Computed values

Compound  Symmetry  Case  Functional  Remark  Result
Y4SiGe3  Cm  -  GAM  -  electronic density of states near the Fermi level (within about 0.4 eV) 0.496 states/eV per atom; ΔE_mix vs. Cmcm YSi and Cmcm YGe 19.03 meV per atom
ZrTiN2  R-3m  -  OFR2  -  electronic density of states near the Fermi level (within about 0.2 eV) 0.397 states/eV per atom; average band velocity magnitude at EF 6.754 10⁵ m/s
BaSb2O6  C2/m  -  r2SCAN  -  one-third of the trace of the high-frequency dielectric tensor 3.397; polarization-averaged long-wavelength refractive index 1.843
gamma′-AlNi3  Pm-3m  under biaxial strain of +0.8% in the (001) plane  HSE06  -  average volume per atom 11.2 Å³ per atom
F6KLiPt  P312  -  r2SCAN  without LO-TO splitting  highest phonon wavenumber at q = 0 (without LO–TO splitting) 593 cm⁻¹
InGa3P2Bi2  Amm2  -  PBEsol  without LO-TO splitting  highest phonon wavenumber at q = 0 (without LO–TO splitting) 308 cm⁻¹
Sr2SnGaSi  Pm  -  PBEsol  -  average volume per atom 26.8 Å³ per atom
In3AlAsSb3  P3m1  -  PET-OMAD-S (machine-learned potential)  -  elastic stiffness c44 19.13 GPa; VRH Poisson's ratio 0.296; estimated Vickers hardness (empirical correlation) 3.268 GPa; vL (polycrystal) 3.740 km/s; polycrystalline shear wave velocity 2.013 km/s; θD^el 211.8 K